DFT-r2SCAN gives an O atom (bonded to 2 In and 1 Zn at 1.97 to 2.07 Å) in a-InGaZnO4 at a low density of 5.24 g/cm³ (sample 7, generated by quenching, no defect introduced) (remark: such values missed their lab check; a learned potential made the glass) a ¹⁷O quadrupole coupling C_Q (eQV_zz/h) of -4.89 MHz and a quadrupolar asymmetry parameter η_Q of 0.85.